Calculated properties

Task: estimate the DFT (PBE) result for orthorhombic TiNbSi4 [F222, No. 22] (under biaxial strain of -1.2% in the (010) plane).
Answer: longest center-to-vertex distance in the Si coordination polyhedron 3.251 Å and (010) out-of-plane strain 0.353 %

Task: estimate the DFT (PBEsol) result for monoclinic RuNiSi2 [P2_1, No. 4] (uniaxial [001] strain of +0.8%).
Answer: longest center-to-vertex distance in the Si coordination polyhedron 2.918 Å and average lateral strain -0.247 %

Q: What does DFT (PBEsol) give for sinoite (Si2N2O) (under biaxial strain of -2.4% in the (001) plane)?
A: The longest center-to-vertex distance in the Si coordination polyhedron is 1.723 Å and the (001) out-of-plane strain is 0.412 %.

Task: estimate the DFT (PBEsol) result for orthorhombic WTi3Si4 [Pmm2, No. 25] (under biaxial strain of +0.5% in the (010) plane).
Answer: longest center-to-vertex distance in the Si coordination polyhedron 2.987 Å and (010) out-of-plane strain -0.359 %

Q: What does DFT (PBEsol) give for Ge5Si [Imm2] (-3% uniaxial strain along [100])?
A: The longest center-to-vertex distance in the Si coordination polyhedron is 2.404 Å and the average lateral strain is 0.629 %.

Q: What does DFT (PBE) give for PdNi3Si4 [Pm] (+1.5% biaxial strain in the (100) plane)?
A: The longest center-to-vertex distance in the Si coordination polyhedron is 2.779 Å and the (100) out-of-plane strain is -1.160 %.

Q: What does DFT (PBE) give for FeB-type TiSi (uniaxial [100] strain of +1%)?
A: The longest center-to-vertex distance in the Si coordination polyhedron is 2.784 Å and the average lateral strain is -0.259 %.

Task: estimate the DFT (PBEsol) result for Ti3VSi4 [Pmmm] (-2.4% uniaxial strain along [100]).
Answer: longest center-to-vertex distance in the Si coordination polyhedron 2.865 Å and average lateral strain 0.877 %